DFT results

Task: estimate the r2SCAN result for the (0001) surface of Ta2Al3C4 in P63/mmc.
Answer: surface energy 1.4 J/m2

Q: What does r2SCAN give for the (0001) face of Ni$_{2}$Al in P-3m1 (non-spin-polarized)?
A: The surface energy is 2.2 J/m2.

Q: What does r2SCAN+rVV10 give for the (01-12) face of hR24-tungsten triboride?
A: The surface energy is 3.3 J/m2.

Task: estimate the r2SCAN result for the (021) face of Sm$_{3}$GaS$_{6}$ in Cmc2$_{1}$.
Answer: surface energy 0.6 J/m2

Task: estimate the r2SCAN result for the (121) face of CuInSiS$_{4}$ in I-4 (remark: may be polar).
Answer: surface energy 0.5 J/m2

Q: What does r2SCAN give for the (101) face of Ti$_{8}$Rh$_{7}$Al$_{15}$ in Imm2?
A: The surface energy is 2.1 J/m2.

Task: estimate the r2SCAN+rVV10 result for the (10-12) face of T2-MgAl$_{2}$C$_{2}$.
Answer: surface energy 1.9 J/m2

Task: estimate the r2SCAN+rVV10 result for the (11-20) surface of Ir3AsSe7 in R3 (remark: may be polar).
Answer: surface energy 1.4 J/m2

Task: estimate the r2SCAN result for the (110) face of cubic rubidium selenide.
Answer: surface energy 0.2 J/m2

Task: estimate the r2SCAN+rVV10 result for the (40-3) surface of PdRu2Nb4Te12 in C2/m.
Answer: surface energy 0.3 J/m2

Task: estimate the r2SCAN result for the (111) face of Mg$_{3}$Pd$_{3}$Au$_{2}$ in Pmmm.
Answer: surface energy 1.3 J/m2

Task: estimate the r2SCAN result for the (0001) face of Mn$_{2}$Co$_{3}$Al in P-3m1.
Answer: surface energy 2.7 J/m2

Task: estimate the r2SCAN+rVV10 result for the (10-1) face of barytocalcite barium calcium carbonate.
Answer: surface energy 0.7 J/m2

Task: estimate the r2SCAN+rVV10 result for the (10-17) face of NiB$_{4}$ in R-3m (non-spin-polarized).
Answer: surface energy 2.5 J/m2

Q: What does r2SCAN give for the (010) surface of Si2Se in Cmcm?
A: The surface energy is 0.0 J/m2.

Task: estimate the r2SCAN result for the (10-1) face of Tl$_{3}$LaO$_{6}$ in P2$_{1}$/m.
Answer: surface energy 0.9 J/m2

Q: What does r2SCAN give for the (010) face of Bi$_{2}$MgSnO$_{6}$ in P2$_{1}$/c?
A: The surface energy is 0.9 J/m2.

Q: What does PBEsol give for the (100) face of V$_{3}$Si$_{2}$ in P4/mbm?
A: The surface energy is 2.6 J/m2.

Task: estimate the r2SCAN result for the (110) surface of BaAlBO4 in C2 (remark: perhaps lowered by a distortion).
Answer: surface energy 1.0 J/m2

Task: estimate the r2SCAN result for the (103) face of HfTiNbC$_{3}$ in Imm2.
Answer: surface energy 1.6 J/m2

Q: What does r2SCAN give for the (110) face of TaNb$_{6}$In in Pm-3?
A: The surface energy is 2.5 J/m2.

Q: What does r2SCAN give for the (111) surface of La2Pt2O7 in Fd-3m (remark: may be polar)?
A: The surface energy is 1.3 J/m2.

Q: What does r2SCAN give for the (010) face of ScFe$_{4}$Si$_{2}$ in Pnnm?
A: The surface energy is 2.2 J/m2.

Task: estimate the r2SCAN result for the (01-15) face of Zr$_{3}$C$_{2}$ in R-3m.
Answer: surface energy 1.9 J/m2